DFT results

r²SCAN run on TaCoNiAl5 (space group Pmm2, orthorhombic) finished: lattice constant a = 3.602 angstrom, cell parameter along the b axis = 3.794 angstrom, c = 8.080 angstrom, mass density = 6.519 g/cm3, average nearest-neighbour interatomic distance = 2.564 angstrom